Calculated properties

Compound; Case; Theory; Electron affinity χ [eV]
ordered Cd0.5Zn0.5O; film with its surfaces parallel to the (11-20) planes, ca. 8 Å thick, in the ordered crystal's own setting, outermost Cd sites occupied by Mg; HSE06@PBE; 4.33